First-principles data

According to MACE-MPA-0 (machine-learned potential), IrPtCo6Si4 (Pm, monoclinic) has an atomic volume of 11.7 A^3/atom. At the WC level, Tl2ZrCl4Br2 (C2/m) shows an atomic volume of 29.1 A^3/atom. At the PBEsol level, CaPb2SnTe4 (P2/m, monoclinic) shows an atomic volume of 32.5 A^3/atom. According to MACE-MPA-0 (machine-learned potential), ordered Ta0.5Nb0.5Ni3 (Cmmm, orthorhombic) has an atomic volume of 12.5 A^3/atom. According to r2SCAN+D3(BJ), Pt3TeS4Se (R3, rhombohedral) has an atomic volume of 20.0 A^3/atom. According to r2SCAN+D3(BJ)-ATM, BaCuGa2 (Cmcm, orthorhombic) has an atomic volume of 22.5 A^3/atom. At the HSE06 level, CsNa2TaSeS3 (Cm, monoclinic) shows an atomic volume of 30.8 A^3/atom. At the rev-vdW-DF2 level, ordered GeS0.5Se1.5 (P-1, triclinic) shows an atomic volume of 22.6 A^3/atom. At the HSE12s level, Sc5GeS5 (C2/m, monoclinic) shows an atomic volume of 19.7 A^3/atom. According to r2SCAN, Ba2Sr2Ca3 (P-1, triclinic) has an atomic volume of 52.1 A^3/atom. At the PET-OMat-S (machine-learned potential) level, SrCuP (P-6m2, hexagonal) shows an atomic volume of 21.0 A^3/atom. At the r2SCAN level, VCo4Ga3 (I4/mmm) shows an atomic volume of 11.7 A^3/atom. According to HSE06, Cu2ZrF8 (I422, tetragonal) has an atomic volume of 13.4 A^3/atom. At the PET-OMat-S (machine-learned potential) level, Hf2Nb2CoNiGe4 (Cm) shows an atomic volume of 16.0 A^3/atom. According to HSE06+D3, Hf4TiSSe9 (Cm, monoclinic) has an atomic volume of 24.6 A^3/atom. At the PET-MAD-S 1.6 (machine-learned potential) level, V5Ru2 (C2/m, monoclinic) shows an atomic volume of 13.2 A^3/atom.